First-principles data

Crystal & Space group & System & Functional & Remark & Result \\
\hline
melt-quenched amorphous InGaZnO$_4$ (quench rate 3 K/ps) & - & O atom (bonded to 2 Ga and 1 Zn; 3.70 Å from the defect) at interstitial H (charge +1; as a hydroxyl; nearest metals Ga at 2.4 Å, In at 2.6 Å, Zn at 2.7 Å, Zn at 2.7 Å and Ga at 2.9 Å) & r²SCAN & such values missed their lab check; a learned potential made the glass & ¹⁷O quadrupolar coupling constant C_Q 5.97 MHz; EFG asymmetry parameter η 0.42 \\
fluorinated monoclinic HfO2(-111), with 18.3 F per nm² & - & surface Hf atom (bonded to 3 O and 4 F, and to O of the adsorbate; 2.1 Å below the adsorbate-free surface's top heavy atom) beside intact adsorbed acetic acid, coverage 0.76 per nm² & HSE06 ΔSCF on r2SCAN+rVV10 geometries & its lab check passed, but had no case like this; the surface is metastable, as it has a lower form; a bond of the surface opens; less sure for a transition metal in a compound & Hf 4f7/2 core-level shift with respect to the substrate line 1.09 eV \\
SiOCH model surface of methylated a-SiO$_2$ (2.8 Si-CH$_3$/nm², 1.4 OH/nm²) & - & reaction O-H* + Ru(EtCp)2 → O-Ru(EtCp)* + EtCpH (Ru(EtCp)2 = bis(ethylcyclopentadienyl)ruthenium) at a full inhibitor layer of hexamethyldisilazane (bound by SiMe3(NHSiMe3) + H* → SiC3H9* + SiC3H11N; 0.7 per nm²), A = 1.45 nm² per cell & ωB97M-V//r2SCAN+rVV10 & not checked against measurements; one patch of a glass that a learned potential made; the slab may have a lower form & saddle-point energy relative to the isolated reactants 1.95 eV; barrier height measured from the adsorbed state 2.78 eV; shift of the transition-state energy by the inhibitor, inhibited less uninhibited surface, each at its best site 0.50 eV; reaction energy from the separated reactants to the adsorbed products 1.04 eV; reaction energy between isolated reactants and isolated products 2.53 eV \\
a single Ru adatom at a B step (with a triangular microfacet) of Ru(0001) & - & - & RPBE & functionals disagree on its spin & E$_{step}$ − E$_{terrace}$ (adatom at the lower step edge) -0.489 eV \\
cubic Si & Fd-3m & recoiling Si atom, PKA coordinated by 4 Si, 144-atom supercell, 0 K, recoil direction [-0.6 1 -0.49], 18° from the direction to a bonded neighbor, impact parameter 0.7 Å with the Si atom 2.2 Å ahead, single trajectory, PKA energy 14.3 eV & HSE06 on r2SCAN geometries & not checked against measurements & highest potential energy of any trajectory frame, referenced to the ideal crystal 12.12 eV \\